Simulation summary

InP, antisite P on the In sublattice neighboring antisite P on the In sublattice, charge -1, spin 1/2, about C1 symmetry, nucleus: In with 4 P at 2.55 to 2.57 Å, 3.74 Å from the atom with the most spin; r2SCAN on HSE06 geometries (remark: this charge is never the stable one; the isotropic part lacks core polarization; in a test radical the isotropic part was over 25% off the all-electron value); isotropic ¹¹⁵In hyperfine coupling a: 239 MHz; axial ¹¹⁵In hyperfine coupling b (A∥ = a + 2b): 6.72 MHz
beta-Ga2O3 (C2/m), Fe-on-Ga substitution neighboring an In-on-Ga substitution, charge +1, spin 2, on the Ga site with 6 O at a mean 2.00 Å and the Ga site with 6 O at a mean 2.00 Å, about C1 symmetry, nucleus: In with 6 O at 2.06 to 2.21 Å, part of the defect, 3.12 Å from the atom with the most spin; PBEsol on HSE06 geometries (remark: the ground state is unsure; the isotropic part lacks core polarization); isotropic ¹¹⁵In hyperfine coupling a: 19.9 MHz; axial ¹¹⁵In hyperfine coupling b (A∥ = a + 2b): 1.40 MHz